First-principles data

HSE06+D3(BJ) gives an As(S) center (site 2 of 7) in Hf2Nb2S7Te (Cm, monoclinic) (1/14 substitution) an electronic density of states near the Fermi level (within about 0.4 eV) of 0.330 states/eV per atom.